2H-WS₂ (P63/mmc) substitutionally doped with tin to 7.7×10²⁰ cm⁻³ (4.17% of the tungsten sites), bulk layered crystal, periodic array of neutral dopants, at the undoped r2SCAN+rVV10 lattice, no spin-orbit coupling; LAK on r2SCAN+rVV10 geometries (remark: not checked against measurements; its carriers are neither clearly free nor bound); doping-induced shift of the fourth-lowest split conduction-band-edge level: 0.189 eV; CB-edge spectral weight in the fourth-lowest split level: 23 %